First-principles data

compound & space group & method & lowest Γ-point phonon frequency excluding acoustic modes (imaginary reported as negative) [cm⁻¹] \\
\hline
Ni2AuIn & I-4m2 & PBEsol & 122.7 \\
RhCo & P4mm & PBEsol & 103.2 \\
Au6Ag5Cu & Immm & PET-OMAD-S (machine-learned potential) & 57.52 \\
IrPTe & Pmn21 & SevenNet-l3i5 (machine-learned potential) & 78.35 \\
HfZr2Cu & P4/mmm & PBEsol & 94.30 \\
Ru2PtGa3 & P4/mmm & PET-OMAD-S (machine-learned potential) & 66.33 \\
FrRb4H5 & Immm & PBEsol & 29.42 \\
Nb4SnSe8 & F-43m & PET-OMAD-S (machine-learned potential) & 65.51 \\